* α-cristobalite SiO2(101) with 4.9 single silanols per nm², reaction O-H* + Al(acac)3 → O-Al(acac)2* + Hacac (first ligand exchange), 1.63 nm² cell: RPBE//r2SCAN+rVV10 (remark: not checked against measurements) energy of adsorption of the unreacted species (exothermic taken as negative) 0.23 eV, final-state energy with the by-product desorbed, referenced to the isolated reactants 0.22 eV, reaction energy ΔE from non-interacting reactants to adsorbed products, desorption not included 0.77 eV, desorption energy of the gas-phase product -0.54 eV